Computed values

| Compound | System | Method | Remark | q (stable for all E_F in the 4H-SiC gap) [e] |
|---|---|---|---|---|
| oxygen vacancy near the interface of nitridation-treated SiO2 on the polar surfaces of 4H-SiC | d = 4.3 Å into a-SiO2 from interface #2, 4H-SiC(000-1) (C face)/SiO2 (nitrided), site CN = 2 (to Si) | TASK | one site in one model; shallow levels aren't counted | 0.00 |